Computed values

Ru in P63/mmc, randomly placed Hf atoms on Ru sites, 12.0 per 100 lattice sites by GGA-PBEsol -> shortest distance from Hf to the nearest Hf 2.79 Å, shortest distance from Hf to the nearest Ru 2.56 Å, shortest distance from Ru to the nearest Ru 2.53 Å